First-principles data

palladium silicide (Pd2Si) [P-62m, #189], vacancy-mediated migration of Ni, on the Pd sublattice, in a pair with one Pd vacancy by PBEsol on r²SCAN geometries (remark: not checked against measurements; activation energies built on it missed their lab check) → migration barrier Em (∥ [001]) 1.37 eV, upper bound on the barrier to 3D long-range migration, Em 1.57 eV, E_saddle,max (solute hops) − E_min (solute–vacancy pair) 1.12 eV
interstitial O atom close to the interface of amorphous HfO2 with single-layer WS2, 0.1 Å into the monolayer WS2 from interface 1, bonded to 1 S at charge 0, bonded to 1 H + 1 Hf at charge -2, Fermi level at the VBM of monolayer WS2, against O2 molecules by r²SCAN+rVV10 (remark: one site in one model; its depth differs with its charge; not checked against measurements) → defect formation energy in charge state -1 0.75 eV
InP(110) surface without adsorbates, reaction H2S → SH* + H* (dissociative adsorption), slab model with a 1.47 nm² lateral cell by transition-state theory on r²SCAN+rVV10 (remark: this method missed its lab check on barriers) → log₁₀ of the rate of crossing the barrier from the gas, per free site, in s⁻¹, at p = 1 Torr and T = 200 °C 2.8, log₁₀ of the rate of crossing the barrier from the gas, per free site, in s⁻¹, at p = 1 Torr and T = 300 °C 2.8, log₁₀ of the rate of crossing the barrier from the gas, per free site, in s⁻¹, at p = 1 Torr and T = 400 °C 2.7, log k (base 10, s⁻¹) referenced to the adsorbed state, T = 100 °C 2.4, log k (base 10, s⁻¹) referenced to the adsorbed state, T = 200 °C 4.6, log k (base 10, s⁻¹) referenced to the adsorbed state, T = 300 °C 6.1
OH-covered a-InGaZnO4 with 6.9 OH sites per nm², reaction OH* + H2S → SH* + H2O (surface group's replacement), simulation box cross-sectional area: 1.16 nm2 by RPBE//r²SCAN+rVV10 (remark: not checked against measurements; a higher saddle may lie on the way; one patch of a glass that a learned potential made; other bonds change too; the saddle covers only a later part of the step; the saddle covers only part of the step) → reverse-direction barrier height, max rise from a minimum to a saddle 0.91 eV
gallium phosphide (GaP) [F-43m, #216], interstitial zinc at the 30° Shockley partial with an phosphorus core, Burgers vector 1/6⟨112⟩, line along ⟨110⟩, glide plane (111), core structure: glide set, with its core atoms paired along the line, one defect per 15.4 Å of line by HSE06 on r²SCAN geometries (remark: not checked against measurements) → most stable charge state at the dislocation core with the Fermi level at mid-gap 0.00 e, ground-state charge of the defect in bulk material away from the dislocation, EF at the middle of the band gap 2 e, bulk defect level (+2/0) above Ev 1.26 eV
amorphous 1:4:1 indium-gallium-zinc oxide, O atom (bonded to 2 In, 1 Ga and 1 Zn; 2.97 Å from the defect) at an O vacancy (charge 0; the missing O was bonded to 2 Ga and 1 Zn; nearest metals Zn at 1.3 Å, Ga at 1.5 Å, Ga at 2.9 Å, Ga at 3.2 Å and Ga at 3.3 Å) by DFT-r2SCAN (remark: such values missed their lab check; a learned potential made the glass) → ¹⁷O quadrupole coupling constant (C_Q) -2.23 MHz, EFG asymmetry parameter η 0.78
monoclinic (P21/c) Hf0.5Zr0.5O2 with Sc on 12.5% of the cation sites and W on 6.25% of the cation sites, stress-free, one quasi-random Hf13Zr13Sc4W2O64 cell by HSE06 on r²SCAN+rVV10 geometries (remark: not checked against measurements) → top of the occupied states relative to that of the polar Pca2_1 phase, anion-aligned 0.02 eV, CBM relative to the polar Pca21 phase's CBM, anion-aligned 0.07 eV
iPrOH adsorbed on hydroxylated wurtzite ZnO(0001), with 5.6 bridging OH per nm², coverage 0.92 per nm², reacted: split into C3H7O (on Zn) and H (on O), 1 O-H bond opened by rev-vdW-DF2//r²SCAN+rVV10 (remark: not checked against measurements; the slab has an unscreened polarization field; other products may be lower) → E_ads for reactive adsorption from the gas phase (negative if exothermic) -1.30 eV
hydroxylated (001) surface of monoclinic HfO2 with 7.6 bridging OH groups per nm², Ti atom (in C9H21O3Ti; bonded to 3 O, and to 3 O of the surface) of the adsorbed product of the step O-H* + Ti(OiPr)4 → O-Ti(OiPr)3* + iPrOH, adsorbate coverage of 0.95 per nm² by HSE06 ΔSCF on r²SCAN+rVV10 geometries (remark: its lab check passed, but had no case like this; its calibration, in a metal, may not carry over; the product may have lower forms; less sure for a transition metal in a compound) → Ti 2p3/2 BE (vs. E_vac of the adsorbate-free surface, one-point calibration to experiment) 462.84 eV
β-Si3N4(0001) slab terminated by 6.0 OH and 6.0 NH per square nanometer of surface, surface O atom (bonded to Si, and to Al of the adsorbate; accepting an H bond from N; 0.1 Å below the adsorbate-free surface's top heavy atom) beside intact adsorbed AlMe2Cl, adsorbate coverage of 0.67 per nm² by HSE06 ΔSCF on r²SCAN+rVV10 geometries (remark: its lab check passed, but had no case like this; the surface is metastable, as it has a lower form; a bond of the surface opens) → O 1s BE (vs. E_vac of the adsorbate-free surface, one-point calibration to experiment) 536.25 eV
H2O(a) → OH(a) + H(a) on Ir(111) precovered with 1.9 hexafluoroacetylacetonato ligands/nm², 1.61 nm² cell, hfac: hexafluoroacetylacetonate by r²SCAN+rVV10//rev-vdW-DF2 (remark: the same calculation in rev-vdW-DF2 missed its lab check on clean surfaces' barriers; the layer rearranges into a higher form than its reference, and a lower one may exist; the clean surface's cell may differ in width) → ΔETS relative to the clean surface (gas-phase reference for both) -0.19 eV
Cl adatom on bare WC(0001), W-terminated by rev-vdW-DF2 (remark: not checked against measurements) → ΔE_ads from the free atom (negative = exothermic) -4.600 eV
180° domain wall on (010) in ferroelectric orthorhombic Pca2_1 Hf0.5Zr0.5O2 with N substituted for O at the wall, with the tetragonal pattern kept and the polar layers in register, cations ordered in planes that alternate along c, at -1% biaxial strain across the polar axis, charge -1, defect at (0.25, 0.75, 0.25) of the non-polar parent's cell, 3-fold O site, one defect per 53 Å² of wall by PBEsol on r²SCAN+rVV10 geometries (remark: not checked against measurements; uncorrected for its images' field, which can attract the wall) → unsigned energy difference of the defect between the two domains 0.032 eV
gas-phase reaction Ru(iPr-amd)2 → Ru(iPr-amd) + iPr-amd, iPr-amd: N,N'-diisopropylacetamidinato by a collision-limit estimate on ωB97M-V//PBE0-D3(BJ) (remark: not checked against measurements; a ground state's spin is unsure) → upper-limit estimate of log10(k∞ / s⁻¹) at T = 200 °C -24.9
amorphous In-Ga oxide (In:Ga = 1:2), O atom (bonded to 3 Ga; 3.30 Å from the defect) at an O vacancy holding one H (charge -1; as H on metal; the missing O was bonded to 3 In and 1 Ga; nearest metals Ga at 1.8 Å, In at 2.2 Å, In at 2.4 Å, In at 2.7 Å and Ga at 2.8 Å) by LAK on r²SCAN geometries (remark: such values missed their lab check; a learned potential made the glass; metals trap two of the electrons, and in HSE06 such forms are almost never as stable as charge +1; includes a lasting rearrangement of the glass) → ¹⁷O quadrupole coupling constant (C_Q) 3.70 MHz
amorphous In-Ga-Zn oxide (In:Ga:Zn = 3:2:1), O atom (bonded to 1 In, 1 Ga and 1 Zn; 3.19 Å from the defect) at an O vacancy (charge 0; the missing O was bonded to 4 In; nearest metals In at 1.7 Å, In at 2.1 Å, In at 2.1 Å, In at 2.3 Å and Ga at 3.3 Å) by LAK on r²SCAN geometries (remark: such values missed their lab check; a learned potential made the glass) → ¹⁷O quadrupole coupling constant (C_Q) 3.84 MHz
cobalt aluminide (CoAl) [Pm-3m, #221], randomly located carbon interstitial defects (C_i), concentration of 11.8 per 100 lattice sites, magnetic moments initialized parallel, no lattice vibrations, isotropic average, spin-up and spin-down channels conducting in parallel by LDA + Kubo-Greenwood on PBEsol geometries (remark: not checked against measurements; spin mixing could raise it; a cell changed shape, which a film might not allow; not fully relaxed) → ρ_res 158 μΩ·cm, ρ_res/c (c = defect concentration) 13 μΩ cm per % of sites
nitrogen on the oxygen site with added hydrogen near the interface of a-HfO2 on a-InGaZn4O7, a-InGaZn4O7 side of interface 1, d = 6.7 Å by DFT-HSE06 (remark: one site in one model; includes a wider rearrangement of the stack; an unsure charge correction; its depth differs with its charge; the passivant doesn't stay bonded at the defect; not checked against measurements) → reaction energy for defect passivation using H2 molecules as source or sink of atoms, Fermi level at the middle of the amorphous InGaZn4O7 band gap (exothermic negative) -2.07 eV
a 2-atom Sb cluster on monolayer 1T-PtSe2, lowest form found, unreacted with the surface by DFT-PBEsol (remark: the same calculation in r2SCAN+rVV10 missed its lab check) → binding energy per atom relative to free atoms (positive = bound) 2.05 eV
ordered Hf0.5Zr0.5O2 [Pc, #7], Ta–H defect pair (Ta_Hf–H_i), polar orthorhombic phase, Hf and Zr in alternate (001) planes, charge -1, spin 1/2, about C1 symmetry, nucleus: Ta with 1 H at 1.82 Å and 7 O at 2.01 to 2.75 Å, part of the defect and with the most spin by DFT-HSE06 (remark: transition-metal guests' couplings missed their lab check; much of the isotropic part may be the PAW potential's error; the PAW potential made test molecules' isotropic parts too large; the orbital term is left out, and may be large; the isotropic part lacks core polarization; in a test radical the isotropic part was over 25% off the all-electron value) → smallest-magnitude principal value of the ¹⁸¹Ta hyperfine coupling tensor -229 MHz, ¹⁸¹Ta hyperfine matrix eigenvalue with the middle absolute value -333 MHz, ¹⁸¹Ta hyperfine tensor principal value of largest magnitude -438 MHz
wurtzite GaN [P63mc], B on N's site, charge +4, B relaxed off the site, like an interstitial beside a vacancy by HSE06 (partly with r²SCAN force constants) + T-matrix (remark: not checked against measurements; the defect's scattering is probably a little low; a charged defect's resonance can depend on the cell's size; from a small supercell, whose images affect the defect strongly; the force constants are rough) → lowest resonant phonon-scattering frequency, sharp or broad, from the scattering phase shifts 2.3 THz
gallium arsenide (GaAs), S–vacancy defect pair (S_As–V_As), overall spin moment 0 μB when the defect charge is 0, 1 μB when it is -1 by DFT-HSE06 (remark: the same atoms are lower as another defect; it has rearranged away from the named sites) → mass-weighted displacement ΔQ between charge states 0 and -1 15.59 amu^½ Å, peak atomic displacement for the 0/-1 charge-state pair 1.51 Å
the gas-phase silylation GeH4 + Si2Cl6 → GeH3SiCl3 + SiHCl3 by PBE0-D3(BJ)//ωB97X-D3(BJ) (remark: not checked against measurements) → heat of reaction ΔH at 298 K -13.9 kJ mol⁻¹
amorphous indium-zinc oxide (2:1 In:Zn), nearest metal to an H on metal at an O vacancy holding one H (charge +1) by HSE06 ΔSCF on r²SCAN geometries (remark: not checked against measurements; a learned potential made the glass; without the cell's charged background, about 0.2 eV higher per unit of positive charge; some sites include a lasting rearrangement of the glass) → Zn 2p binding energy minus its mean value in the defect-free film (averaged over 7 Zn sites) 0.37 eV, min. ΔBE(Zn 2p) (7 Zn sites, vs. mean Zn BE of the defect-free film) -0.01 eV, shift in Zn 2p core-electron binding energy (ΔCEBE) from the Zn average of the film without defects, maximum of 7 zinc sites 0.87 eV